GeVO$_4$ (I4$_1$md, tetragonal) / r2SCAN+U / calculated least direct gap: 1.54 eV
Zr$_4$BeB$_7$(30-31) (P-6m2, hexagonal) / r2SCAN meta-GGA / surface energy: 3.2 J/m2
NaC6 (P6/mmm) / r2SCAN+rVV10, quasi-harmonic to first order / mean linear thermal expansion at 300 K by r2SCAN: 18.9 10⁻⁶/K / mean Grüneisen parameter at 300 K by r2SCAN: 1.29 / thermal pressure coefficient at 300 K by r2SCAN: 2.42 MPa/K
AgGaAl$_2$ (R-3m, rhombohedral) / r2SCAN+rVV10 / spin polarisation of the current, negative for the minority spin: 0.00 % / root-mean-square Fermi velocity: 13.29 10⁵ m/s / lowest plasma frequency of any direction: 7.65 eV / resistivity times mean free path: 8.2 10⁻¹⁶ Ω m² / resistivity times mean free path, along the best axis: 7.3 10⁻¹⁶ Ω m² / resistivity times mean free path, along the worst axis: 10.9 10⁻¹⁶ Ω m²
KBa$_2$InTe$_3$ (R3m, rhombohedral) / r2SCAN+rVV10 / volume: 42 Å³/atom
TeSe (C2/m, monoclinic) / r2SCAN+rVV10 / net moment: 0.0 μB/atom
BaAgP (P6$_3$/mmc, hexagonal), temperature: 600, bands: hse06, carriers: holes, doping: 19 / strained cells' stresses (r2SCAN+rVV10) / longitudinal modulus, as AMSET was given it: 109 GPa
RbK2CoV2O8 (P-3m1), no spin / r2SCAN+rVV10 / volume: 14 Å³/atom
Ti$_7$Si$_4$N$_{13}$ (R-3m, rhombohedral) / r2SCAN meta-GGA / energy above competing phases: 71 meV/atom / cohesive energy: 6.32 eV/atom / states at Fermi level: 0.18 per eV per atom
K2Al4SnTe8 (P4) / r2SCAN meta-GGA / net moment: 0.0 μB/atom
MgZnO$_2$ (P-4m2, tetragonal), temperature: 300 / r2SCAN meta-GGA / lattice thermal conductivity along c at 300 K by the Boltzmann equation in r2SCAN: 33.68 W/(m K)
Zr3Ru2CuIn3 (P-62m) / r2SCAN meta-GGA / density: 8.77 g/cm³ / energy above competing phases: 13 meV/atom / cohesive energy: 5.00 eV/atom / states at Fermi level: 0.51 per eV per atom
TeSe$_2$ (R-3, rhombohedral) / r2SCAN meta-GGA / shear modulus: 12 GPa / Young's modulus: 25 GPa
CsRu(CN)3 (P4bm) / r2SCAN+rVV10 / shear modulus: 30 GPa / Young's modulus: 81 GPa
RaHf (P4/nmm, tetragonal) / r2SCAN+D4 / density: 9.08 g/cm³ / energy above competing phases: 623 meV/atom
cesium metaphosphate(101) (P-42$_1$c, tetragonal) / r2SCAN meta-GGA / surface energy: 0.2 J/m2